Calculated properties

optB86b-vdW on r²SCAN geometries gives Si impurity in TaC (tantalum carbide) (Fm-3m, No. 225) (element-rich limits at μi = μi(pure element) or where a vacancy formation energy reaches zero, other compounds neglected) (remark: the same calculation in r2SCAN missed its lab check) an equilibrium activation energy of diffusion by C vacancies, from its most stable site (Ta-rich) of 3.88 eV and an equilibrium activation energy of diffusion by C vacancies, from its most stable site (C-rich) of 5.66 eV.
PBEsol on r²SCAN geometries gives Zn impurity in TiC (titanium carbide) (Fm-3m, No. 225) (element-rich limits at μi = μi(pure element) or where a vacancy formation energy reaches zero, other compounds neglected) (remark: the same calculation in r2SCAN missed its lab check) an equilibrium activation energy of diffusion by C vacancies, from its most stable site (Ti-rich) of 2.71 eV and an equilibrium activation energy of diffusion by C vacancies, from its most stable site (C-rich) of 3.38 eV.